Simulation summary

Q: What does DFT-PBEsol give for Ti2NSb (P63/mmc, no. 194)?
A: The N(E) within ~0.2 eV of EF is 0.514 states/eV per atom.

Task: estimate the r2SCAN+rVV10 result for IrGe2 (Fm-3m, no. 225).
Answer: N(E) within ~0.2 eV of EF 0.397 states/eV per atom, Drude ħω_p (rms average over x, y and z) 6.431 eV and ⟨ρλ⟩ (orientational average) 10.69 10⁻¹⁶ Ω m²